Simulation summary

Task: estimate the MVS result for SrIrRhSe6 (P312).
Answer: density of states within about 0.2 eV of the Fermi energy 0.394 states/eV per atom

Task: estimate the r²SCAN result for CsKZn2P2 (P-3m1).
Answer: computed minimum direct energy gap 1.185 eV

Q: What does HISS give for Pd3AgCu2 (P-3m1) ([11-20]–[0001] shear strain: +2.4%)?
A: The density of states within about 0.2 eV of the Fermi energy is 0.266 states/eV per atom, the E_strain is 1.113 meV atom⁻¹ and the tangential stress is 1.090 GPa.

Task: estimate the r²SCAN result for Sr2CuO4 (I4/mmm).
Answer: average volume per atom 13.0 Å^3/atom

Q: What does rVV10 give for 1T-HfSe2 (P-3m1) (+3% shear strain between [1-100] and [0001]) (remark: without LO-TO splitting)?
A: The top zone-centre optical mode is 206 1/cm.

Task: estimate the LDA result for Zn2Cl3Br (Pmm2).
Answer: electron effective mass m* 0.31 m_e

Q: What does HISS give for In3Al3NP5 (P3m1) (pressurized to 4.5 GPa)?
A: The average volume per atom is 20.0 Å^3/atom.

Task: estimate the r2SCAN+D4 result for In4AlAs4Sb (R3m) (remark: doubtful: it includes the strain energy of another functional's geometry).
Answer: E_form -0.35 eV/atom